DFT results

Ba2IrO4 [I4/mmm, no. 139], (100) slab, 6.0 Å thin film / GGA-PBEsol / workfunction 3.2 eV
BiHfZr [Pnma, no. 62], (001) slab, 14.2 Å thin film / HSE06 / workfunction 3.4 eV
ScAsTe, (010) film, about 8 Å thick (on the ordered crystal's own axes), with Sb for the outermost As / GGA-PBEsol / workfunction 4.4 eV
AuSi2Y2 [P4/mbm, no. 127], (100) slab, 10.2 Å thin film / GGA-PBEsol / workfunction 3.1 eV
F8LaSr2 [Immm, no. 71], (001) slab, 12.1 Å thin film / r²SCAN / workfunction 6.6 eV
La2Pd6Sn [P-3m1], (10-11) surface, 11.6 Å film / r²SCAN / workfunction 2.8 eV
Rh4CoNi5 [C2/m], (110) surface, 10.5 Å film / r²SCAN / workfunction 4.6 eV
Ga3Mg2Pd2, slab cut parallel to the (001) plane, film thickness ~12 Å, plane indexed on the ordered lattice / GGA-PBEsol / workfunction 4.1 eV
TiW3 [R-3m, no. 166], (0001) slab, 3.7 Å thin film / r²SCAN / workfunction 3.7 eV
In2PdSc [C2/m, no. 12], (110) slab, 11.2 Å thin film / HSE12 / workfunction 3.9 eV
Pt3Au [Pmmm], (110) surface, 6.9 Å film / AM05 / workfunction 5.6 eV
Ti6In2N [P-3m1], (10-10) surface, 10.2 Å film / LDA / workfunction 4.3 eV
SbTh [Pm-3m, no. 221], (110) slab, 8.1 Å thin film / r2SCAN+SOC / workfunction 3.5 eV
AuBiSn2 [R3m, no. 160], (11-20) slab, 8.5 Å thin film / r²SCAN / workfunction 4.1 eV
GaPdRhZn, slab cut parallel to the (110) plane, ca. 8 Å thick / rev-vdW-DF2 / workfunction 5.1 eV
N4Ti4V [I4/m, no. 87], (001) slab, 4.2 Å thin film / vdW-DF-C09 / workfunction 2.8 eV
AuGa [P6_3/mmc, no. 194], (11-20) slab, 9.6 Å thin film / HSE06 / workfunction 4.4 eV
Sb5Sc4Ti [I4/mmm, no. 139], (100) slab, 8.1 Å thin film / vdW-DF2 / workfunction 4.4 eV
Ag2ZnIn [I4/mmm], (100) surface, 4.1 Å film / GAM (remark: doubtful) / workfunction 3.8 eV
Ga4Pt2Y3 [C2/m, no. 12], (110) slab, 7.9 Å thin film / GGA-PBEsol / workfunction 3.9 eV
CoGe2Y [Cmcm, no. 63], (100) slab, 6.1 Å thin film / r²SCAN / workfunction 4.1 eV
Heusler AlTiZr2, (110) slab, 9.5 Å thin film / HSEsol (remark: doubtful) / workfunction 4.0 eV
MgIrP [P21/c], (010) surface, 10.3 Å film / HSE06 / workfunction 4.5 eV
MnRh2Sc [Fm-3m, no. 225], (110) slab, 6.5 Å thin film / r²SCAN / workfunction 4.3 eV